According to DFT-r2SCAN, an O atom (bonded to 1 Ga and 2 Zn; 3.22 Å from the defect) at an O vacancy (charge +2; the missing O was bonded to 1 In and 2 Ga; nearest metals Ga at 2.2 Å, In at 2.5 Å, Ga at 2.7 Å, Ga at 3.2 Å and In at 3.7 Å) in amorphous InGaZnO4 (cooled at 3 K/ps) (remark: not checked against measurements; a learned potential made the glass; includes a lasting rearrangement of the glass; without the cell's charged background, about 0.2 eV higher per unit of positive charge; with the core hole its sign may differ) has a ΔEB(O 1s, initial state) with respect to the pristine-film O average of -0.09 eV and an initial-state O 1s core-level shift (CLS) from the same atom's binding energy in the pristine structure of -0.04 eV.